With B2GP-PLYP-D3(BJ)//ωB97X-D3(BJ), we obtain for the gas-phase ion-pair formation e⁻ + n-C3F7OCF=CF2 → CF2OCFCF2⁺ + C2F5⁻ + e⁻ (parent molecule: perfluoro(propyl vinyl ether)) (remark: not checked against measurements) a thermochemical threshold energy at 0 K of 9.97 eV. With optB88-vdW//rev-vdW-DF2, we obtain for Ru4Si3 (Pnma) (remark: not checked against measurements) a harmonic free energy of formation at 200 °C of -0.424 eV/atom, a harmonic free energy of formation at 300 °C of -0.426 eV/atom and a harmonic free energy of formation at 400 °C of -0.428 eV/atom. With DFT-HSE06, we obtain for Mg on Zr's site in monoclinic ZrO2 (P21/c) (charge -1, spin 1/2, about C1 symmetry, nucleus: O with 3 Zr at 2.03 to 2.18 Å, 2.87 Å from the atom with the most spin) (remark: this charge is never the stable one) a principal ¹⁷O hyperfine value (smallest in size) of 0.01 MHz, a principal ¹⁷O hyperfine value (middle in size) of 0.36 MHz, a principal ¹⁷O hyperfine value (largest in size) of -16.1 MHz and a core-polarization part of the isotropic ¹⁷O hyperfine coupling of 4.48 MHz. Calculations on Cl on Se's site in free-standing monolayer GaSe with DFT-HSE06 (remark: a lower bound, as the guest's own compounds aren't counted; not checked against measurements) yield a formation energy when neutral (Ga-rich, with Cl from Cl2 gas) of -0.30 eV and a formation energy when neutral (Se-rich, with Cl from Cl2 gas) of 1.12 eV. Calculations on the (031) TB in C54 TiSi2 (with a the shortest axis and c the longest) with DFT-r2SCAN (remark: not checked against measurements) yield a work of separation of 3.29 J/m². With DD-r2SCAN, we obtain for the V(Ca)–V(F) pair in calcium fluoride (Fm-3m) (in its lowest form at each charge) (remark: not checked against measurements) a lowest principal value of the elastic dipole (positive if it expands the crystal) (charge -1, Fermi level at the valence band top) of 4.4 eV, a middle principal value of the elastic dipole (positive if it expands the crystal) (charge -1, Fermi level at the valence band top) of 6.5 eV and a highest principal value of the elastic dipole (positive if it expands the crystal) (charge -1, Fermi level at the valence band top) of 6.5 eV. With DFT-r2SCAN, we obtain for the Si(Zn)–V(Zn) pair in zinc oxide (in its lowest form at each charge) (remark: not checked against measurements) a lowest principal value of the elastic dipole (positive if it expands the crystal) (charge 0) of -4.5 eV, a middle principal value of the elastic dipole (positive if it expands the crystal) (charge 0) of -3.8 eV and a highest principal value of the elastic dipole (positive if it expands the crystal) (charge 0) of -1.5 eV. Calculations on the aqueous cleavage of the Si-H bond of SiH(SiH3)2-H (a cluster model of silicon) by water (helped by ethylenediamine) (3 further explicit waters, etchant at 1 mol/L, associative path) with PBE0-D3(BJ)/SMD//B3LYP-D4 (remark: this method missed its lab check) yield a Gibbs energy barrier at 25 °C (largest rise from the reactants or any minimum reached first) of 72.8 kJ/mol and a log10 of the Eyring rate per bond in s⁻¹ (25 °C, 1 mol/L of etchant) of 0.0. Calculations on CoNb4Si (P4/mcc) (r2SCAN structure) with DFT-r2SCAN yield a mean Fermi velocity of 2.44 ×10⁵ m/s. Calculations on the 8-formula-unit perovskite SrTiO3 cell containing 1 Mg in place of Ti and 1 vacant O site (lowest arrangement found, stress-free, space group P1) with DD-PBE0 on r2SCAN+rVV10 geometries (remark: not checked against measurements; its symmetry isn't settled) yield a theoretical band gap of 3.33 eV. Calculations on the transition state of the gas-phase reaction MoH2Cp2 + Si(OH)4 → MoH2(OSi(OH)3)Cp + CpH (singlet path; second reactant: a molecular model of a silanol, in a model with no Si-H; surface modeled: silica) with ωB97X-D3(BJ) yield a H-C distance (forming bond) of 1.35 Å and a H-C Mayer bond order (forming bond) of 0.54. Calculations on S segregant at the N-terminated Rh(111)/WC-type TaN(0001) coincidence interface (one solute atom per 1.00 nm², matched at 16:13 surface cells, rotated by 13.9°, TaN strained by 1.5% and 1.5%) with DFT-r2SCAN (remark: not checked against measurements; an idealized interface, with no sites tried inside the TaN; the fracture surfaces are metastable; the host has moments that may be an artifact) yield a free-surface segregation energy from a substitutional site in bulk Rh (negative if bound) (solute on the TaN fracture surface) of -2.37 eV. With DFT-r2SCAN, we obtain for vacant O site in a stack of non-crystalline Al2O3 between Mo(110) contacts (2.5 Å from the electrode's outer plane at interface 2, at a site bonded to 2 Al + 1 Mo, 8.9×10¹³ per cm²) (remark: one site in one model) a number of Bader electrons that the electrode gains from the defect of 0.37 and a shortest distance across the vacancy, Al-Mo of 2.85 Å. With LAK on r2SCAN geometries, we obtain for an O atom (bonded to 1 In, 2 Ga and 1 Zn at 1.85 to 2.44 Å) in amorphous 1:2:1 indium-gallium-zinc oxide (defect-free, quenched sample 2) (remark: such values missed their lab check; a learned potential made the glass) a quadrupole coupling C_Q of ¹⁷O of -3.08 MHz. With harmonic transition-state theory on optB88-vdW//rev-vdW-DF2, we obtain for the dissociation step *Ru(CO)3 → *Ru(CO)2 + *CO on the (0001) facet of Ru (remark: the same calculation in rev-vdW-DF2 missed its lab check on barriers; only an estimate, as no saddle converged) a log10 of the forward rate constant in s⁻¹ (200 °C) of 10.8, a log10 of the forward rate constant in s⁻¹ (300 °C) of 11.2, a log10 of the forward rate constant in s⁻¹ (400 °C) of 11.5 and a log10 of the backward rate constant in s⁻¹ (300 °C, per site at unit coverages) of 10.2. With r2SCAN+rVV10, we obtain for P21/c Hf0.5Zr0.5O2 co-doped with 12.5% Y and 6.25% Ce on the cation sublattice, charge-compensated by vacancies on 3.12% of O sites (stress-free, one quasi-random Hf13Zr13Y4Ce2O62 cell) (remark: not checked against measurements; the monoclinic phase is strongly distorted) a theoretical band gap (counting any defect levels) of 2.17 eV. Calculations on the reaction Si-CH3 + NH3 → Si-NH2 + CH4 of one molecule with one Si-CH3 bond in organosilica glass (SiCOH) with Si:CH3 = 3:1 (model composition Si30C10O55H30) (at one 1.83 Å bond picked as typical, with the attacked Si bonded to 3 O and 1 C, and the leaving C to 3 H and 1 Si at angles of 108°, 112° and 113° to the bond, at the transition state) with r2SCAN+rVV10 (remark: the glass is a bond-switching model) yield an imaginary wavenumber with the rest of the glass held still of 1382 cm-1, a distance from the attacked Si to the leaving C of 2.30 Å, a distance from the attacked Si to the molecule's N of 1.86 Å, a distance from the molecule's N to the transferred H of 1.27 Å and a distance from the leaving C to the transferred H of 1.41 Å. With r2SCAN+rVV10, we obtain for the etch step (*N)3SiF + HF(g) + H2O(g) → (*N)2SiF2 + *NH + H2O(g) (HF breaking the Si-N back bond, with H2O as the proton's relay) on amorphous Si3N4 with 4.3 NH2 and 4.3 NH per nm² (at a site where one Si atom starts bonded to F at 1.59, N at 1.73, N at 1.76, N at 1.78 Å, 1.16 nm² cell) (remark: one patch of a glass that a learned potential made; one site of one small amorphous model; the surface is metastable, as it has a lower form) a lower bound on the transition state's imaginary frequency of 179 cm-1. Calculations on an added Sn atom (bonded to 5 O at 1.97 to 2.12 Å; 2.3 Å into the amorphous InGaZn4O7 from the interface) at Sn on Zn's site with added H (charge +3; 3.3 Å into the amorphous InGaZn4O7 from the interface) in a stack of amorphous Al2O3 film on amorphous InGaZn4O7 with DFT-HSE06 (remark: one small model of the interface) yield an intrinsic-atomic-orbital (IAO) charge of Sn (ground state) of 1.66 e. With r2SCAN+rVV10, we obtain for tetragonal (P42/nmc) HfO2 with La on 12.5% of the cation sites and compensating vacancies on 3.12% of the O sites (clamped to the polar phase's (001) plane at -2% biaxial strain, in its own lowest orientation, one quasi-random Hf28La4O62 cell) (remark: not checked against measurements; the tetragonal cell is distorted, and is tetragonal only on average) a theoretical band gap (counting any defect levels) of 4.44 eV. With dielectric-dependent range-separated hybrid r2SCAN, we obtain for Se-substitutional P in freestanding ML 1T-ZrSe2 (remark: depends on the cell's size; one charge is never the lowest in HSE06 (negative U); such values missed their lab check) a transition level above valence band (+1/0) of 0.47 eV, a transition level below conduction band (+1/0) of 1.35 eV and a transition level relative to the vacuum level (+1/0) of -6.02 eV. With transition-state theory on rev-vdW-DF2//r2SCAN+rVV10, we obtain for the reaction GeH4 → GeH3* + H* (with the H going to the surface's O) on a-HfO2 with an OH site density of 6.7 sites/nm² (1.19 nm² cell, gas at 10 Pa) (remark: this method missed its lab check on sticking probabilities; a by-product's leaving isn't counted; one patch of a glass that a learned potential made; other bonds change too; the product can fall back, so it assumes a further step that takes 1 s; with estimated vibrations) a log10 of the net rate per site in s⁻¹, ignoring competing reactions (150 °C) of -19.0, a log10 of the net rate per site in s⁻¹, ignoring competing reactions (250 °C) of -18.0, a log10 of the net rate per site in s⁻¹, ignoring competing reactions (350 °C) of -17.2 and a log10 of the net rate per site in s⁻¹, ignoring competing reactions (450 °C) of -16.7. Calculations on dissociative electron attachment to gas-phase ZrCl3(O2CH) forming O2CH⁻ and ZrCl3 with ωB97M-V//ωB97X-D3(BJ) (remark: not checked against measurements) yield a thermochemical threshold energy at 0 K of 1.79 eV. With DFT-r2SCAN, we obtain for a Ga atom (bonded to 5 O; 2.99 Å from the defect) at interstitial H (charge +1; as a hydroxyl; nearest metals Ga at 2.2 Å, Ga at 2.3 Å, Ga at 2.6 Å, Ga at 2.9 Å and Ga at 2.9 Å) in amorphous-phase Ga2O3 (remark: not checked against measurements; a learned potential made the glass; includes a lasting rearrangement of the glass; without the cell's charged background, about 0.2 eV higher per unit of positive charge; with the core hole its sign may differ) an initial-state Ga 1s binding-energy shift (relative to its element's mean in the defect-free film) of 0.04 eV and an initial-state Ga 1s binding-energy shift (relative to the same atom without the defect) of -0.26 eV. With PBE0-D3(BJ), we obtain for gaseous YCl3(OH2) a shortest Y-Cl distance (centre to ligand) of 2.446 Å, a longest Y-Cl distance (centre to ligand) of 2.461 Å, a Y-O distance (centre to ligand) of 2.341 Å, an intrinsic atomic orbital charge on the central Y of 1.24 e and a Bader charge on the central Y of 2.16 e. With LAK on r2SCAN geometries, we obtain for an In atom (bonded to 6 O at 2.08 to 2.38 Å) in amorphous-phase InGaZnO4 (defect-free, quenched sample 2) (remark: such values missed their lab check, which had only other elements; a learned potential made the glass) a quadrupole coupling C_Q of ¹¹⁵In of 186 MHz. Calculations on the reaction Al(CH3CH(CH2)CH3)3I* → Al(CH3CH(CH2)CH3)2I* + CH3CH(CH2)CH3* on Al-terminated γ-TiAl(110) with optB88-vdW//rev-vdW-DF2 (remark: the same calculation in rev-vdW-DF2 missed its lab check) yield an activation barrier from the adsorbed reactant of 0.41 eV. With DFT-PBEsol, we obtain for Zn on Ge's site in diamond-cubic Ge (Fd-3m) (charge -2) (remark: the host's gap nearly or wholly closes in this functional; sensitive to a small gap between the defect's levels) a stretching force constant between Zn and Ge (the 4 nearest Ge) of 6.3 eV/Å². Calculations on CuZr2Ge4 (Cmcm) (r2SCAN structure, axes c < a < b) with r2SCAN + spin-orbit coupling + Boltzmann transport with a constant relaxation time (remark: the same calculation in r2SCAN missed its lab check on Hall coefficients for a constant mean free path; so anisotropic that a polycrystal's value can lie far from the mean) yield an ordinary weak-field Hall coefficient at 295 K (negative if electron-like) (field along a) of 10.7 ×10⁻¹⁰ m³/C, an ordinary weak-field Hall coefficient at 295 K (negative if electron-like) (field along b) of -0.043 ×10⁻¹⁰ m³/C, an ordinary weak-field Hall coefficient at 295 K (negative if electron-like) (field along c) of 11.2 ×10⁻¹⁰ m³/C and an ordinary weak-field Hall coefficient at 295 K (negative if electron-like) (averaged over directions) of 7.30 ×10⁻¹⁰ m³/C. With r2SCAN+rVV10, we obtain for initially bare bixbyite In2O3(111), after adsorbing 10.1 H per nm² (1.78 nm² cell) (remark: a rebuilt layer, which a real surface needn't reach; electrons probably enter the slab's conduction band, so it's sensitive to the cell and method) a mean Bader charge before the modification (lifted surface O bonded to 2 H of the added atoms) of -1.26 e and a mean Bader charge after the modification (lifted surface O bonded to 2 H of the added atoms) of -1.23 e. Calculations on a slab model of the tetragonal Hf0.5Zr0.5O2 (101) surface (P42/nmc, free-standing, 3 cation layers) (indexed on a 3.6 × 3.6 × 5.2 Å cell, Hf and Zr in alternate planes, with 4 H2O taken up on each face per 45 Å² cell) with PBEsol on r2SCAN+rVV10 geometries (remark: the same calculation in r2SCAN+rVV10 missed its lab check; it may have no barrier to the lower form; only metastable) yield a surface energy (mean of both faces, relative to the crystal and free H2O at 0 K) of -0.35 J/m2 and an energy change from the bare film (per H2O taken up, negative if favorable) of -1.094 eV. Calculations on butanal adsorbed on hydroxylated α-Al2O3(0001), with 15.3 bridging OH per nm² (coverage 0.73 per nm², intact) with ωB97M-V//r2SCAN+rVV10 (remark: not checked against measurements) yield an adsorption energy (negative if bound) of -0.73 eV.